First-principles data

We ran r2SCAN meta-GGA on orthorhombic AuRuO2 (Cmc2_1) and found that its D_calc is 11.02 g/cm3, its ΔE vs. competing phases is 52 meV/atom, its cohesive energy per atom is 4.69 eV atom⁻¹ and its density of states at the Fermi level is 0.35 per eV per atom.

We ran r2SCAN+rVV10 on monoclinic MgAuInS2 (P2_1/m) and found that its D_calc is 6.69 g/cm3, its ΔE vs. competing phases is 193 meV/atom, its cohesive energy per atom is 3.68 eV atom⁻¹ and its density of states at the Fermi level is 0.11 per eV per atom.

When hexagonal CoRu3 (P-6m2) is calculated with r2SCAN meta-GGA (remark: the magnetic order is undecided), the net magnetic moment μ is 0.00 μB per atom.

We ran r2SCAN+DMFT at 600 K with a fixed double counting, paramagnetic on TiMnFeAl (F-43m) (double counting: fixed, bands: r2scan, kelvin: 600) and found that its DMFT-calculated electronic gap of the paramagnet is 0.0 eV, its DMFT long-time local moment along one axis in the paramagnetic state, maximum over sites is 1.74 μB and its maximum instantaneous local moment along a single axis (DMFT) is 2.44 μB.

When KSrGeNbO6 (F-43m) is calculated with r2SCAN meta-GGA, the bulk modulus K is 195 GPa.

We ran r2SCAN+U on orthorhombic Y3NiO6 (Cmc2_1) and found that its D_calc is 5.30 g/cm3 and its ΔE vs. competing phases is 64 meV/atom.

We ran r2SCAN meta-GGA on monoclinic RbTlBiF6 (P2_1/c) and found that its formation energy from the elements is -2.50 eV atom⁻¹.

When FeInO3 (Pna21) is calculated with r2SCAN meta-GGA, the bulk modulus K is 133 GPa.

We ran r2SCAN+U on cubic CdMn3O4 (P-43m) and found that its shear modulus of elasticity is 22 GPa and its Young's modulus is 62 GPa.

We ran r2SCAN meta-GGA on triclinic Al3O4 (P1) and found that its formation energy from the elements is -3.08 eV atom⁻¹.

We ran r2SCAN meta-GGA on triclinic ScTiPt2 (P-1) (remark: the magnetic order is undecided) and found that its maximum local magnetic moment is 0.49 μB, its Js is 0.00 T, its magnitude of the spin polarisation P at the Fermi energy is 0.00 % and its energy by which FM order is favored over the best competing order is -1 meV per magnetic atom.

When Heusler Co2FeSi is calculated with r2SCAN meta-GGA, the D_calc is 7.63 g/cm3, the ΔE vs. competing phases is -43 meV/atom, the cohesive energy per atom is 5.11 eV atom⁻¹ and the density of states at the Fermi level is 0.17 per eV per atom.

We ran r2SCAN meta-GGA on tetragonal LuNbGe (P4/nmm) (remark: the magnetic order is undecided) and found that its net magnetic moment μ is 0.21 μB per atom.

When Pb3Ru2O8 (C2) is calculated with r2SCAN meta-GGA, the D_calc is 8.37 g/cm3, the ΔE vs. competing phases is 76 meV/atom and the cohesive energy per atom is 4.52 eV atom⁻¹.

We ran r2SCAN meta-GGA on trigonal BeScON (P3m1) and found that its D_calc is 3.63 g/cm3, its ΔE vs. competing phases is 204 meV/atom and its cohesive energy per atom is 6.24 eV atom⁻¹.

We ran r2SCAN meta-GGA on cubic titanium monohydride (Fm-3m) and found that its shear modulus of elasticity is 45 GPa and its Young's modulus is 124 GPa.